Calculated properties

Formula & Symmetry & System & Functional & Static frequency of the lowest Γ-point optical phonon at 300 K from SCPH with a machine-learned potential [cm⁻¹] \\
\hline
KI & Pm-3m & temperature: 300 & PET-OMAD, anharmonic (SCPH), static frequency at 300 K (on a structure that the potential relaxed and DFT didn't) & 66 \\
CaCuCl3 & C2/m & temperature: 300 & PET-OMAD, anharmonic (SCPH), static frequency at 300 K (on a structure that the potential relaxed and DFT didn't) & 19 \\
AcCs2IO6 & Fm-3m, no. 225 & temperature: 300 & PET-MAD, anharmonic (SCPH), static frequency at 300 K, on a structure that the potential relaxed and DFT didn't & 102 \\
InCuCaP2 & P3m1, no. 156 & temperature: 300 & PET-MAD, anharmonic (SCPH), static frequency at 300 K, on a structure that the potential relaxed and DFT didn't & 65 \\
Cs2MgSiO4 & F-43m & temperature: 300 & PET-OMAD, anharmonic (SCPH), static frequency at 300 K (on a structure that the potential relaxed and DFT didn't) & -14 \\
ZnWN2 & P63mc & temperature: 300 & PET-MAD, anharmonic (SCPH), static frequency at 300 K, on a structure that the potential relaxed and DFT didn't & 43 \\
TlSbTe2 & R-3m & temperature: 300 & PET-OMat, anharmonic (SCPH), static frequency at 300 K, on a structure that the potential relaxed and DFT didn't & 36 \\
BaNi2Ge & P63/mmc & temperature: 300 & PET-OMAD, anharmonic (SCPH), static frequency at 300 K, on a structure that the potential relaxed and DFT didn't & 33 \\
Cu3SbS4 & I-42m, no. 121 & temperature: 300 & PET-MAD, anharmonic (SCPH), static frequency at 300 K, on a structure that the potential relaxed and DFT didn't & 73 \\
BiNaCs2 & P63/mmc, no. 194 & temperature: 300 & PET-OMAD, anharmonic (SCPH), static frequency at 300 K (on a structure that the potential relaxed and DFT didn't) & 25 \\
SnGeTe2 & R-3m, no. 166 & temperature: 300 & PET-OMAD, anharmonic (SCPH), static frequency at 300 K (on a structure that the potential relaxed and DFT didn't) & 39 \\
LaAcO2Te & Cmcm & temperature: 300 & PET-MAD, anharmonic (SCPH), static frequency at 300 K, on a structure that the potential relaxed and DFT didn't & 74 \\
Zn2Ir4ReLi & P-6m2, no. 187 & temperature: 300 & PET-OMAD, anharmonic (SCPH), static frequency at 300 K, on a structure that the potential relaxed and DFT didn't & 33 \\
ThRh3B & Pm-3m & temperature: 300 & PET-OMat, anharmonic (SCPH), static frequency at 300 K, on a structure that the potential relaxed and DFT didn't & 95 \\
ThO2 & Fm-3m & temperature: 300 & PET-OMat, anharmonic (SCPH), static frequency at 300 K, on a structure that the potential relaxed and DFT didn't & 256 \\
SnCa3O & P63/mmc, no. 194 & temperature: 300 & PET-OMat, anharmonic (SCPH), static frequency at 300 K, on a structure that the potential relaxed and DFT didn't & 66 \\